DFT results

## (101̄0)-oriented Na₂KCsTe₂ surface in P3̄m1, no. 164, t_film = 9.3 Å
GGA-PBEsol results
ionization potential: 3.92 eV

## (100)-oriented Ruddlesden–Popper TiLaNaO₄ surface, t_film = 5.6 Å
HSE results
ionization potential: 5.27 eV

## (001)-oriented Ni₄PdS₈ surface in F4̄3m, no. 216, t_film = 4.7 Å
HSE results
ionization potential: 5.89 eV

## MnSe in P63mc, (10-10) surface, 14.3 Å film
r²SCAN results
remark: not the ground state
ionization potential: 4.82 eV

## (010)-oriented CsGeTaS₅ surface in P1̄, no. 2, t_film = 13.2 Å
HSE results
ionization potential: 5.71 eV

## (100)-oriented ordered Sr₀.₈Ca₀.₂S surface in I4/mmm, no. 139, t_film = 8.4 Å
optB88-vdW results
ionization potential: 4.41 eV

## (110)-oriented Al₂SbBi surface in I4̄2d, no. 122, t_film = 13.3 Å
TASK results
ionization potential: 4.80 eV

## (010)-oriented Ag₂K₂GeSe₄ surface in Fddd, no. 70, t_film = 10.2 Å
MS0 results
ionization potential: 5.24 eV

## (100)-oriented ordered In₀.₂Ga₀.₈As surface in I4̄m2, no. 119, t_film = 4.1 Å
r2SCAN+rVV10 results
ionization potential: 5.27 eV

## (010)-oriented In₂ScYN₄ surface in P2₁/m, no. 11, t_film = 8.3 Å
SOGGA results
ionization potential: 3.89 eV

## geikielite (MgTiO3) in R-3, (10-11) surface, 16.7 Å film
LDA results
ionization potential: 6.55 eV

## (100)-oriented NiCs₂H₄ surface in I4/mmm, no. 139, t_film = 15.2 Å
r²SCAN results
ionization potential: 2.93 eV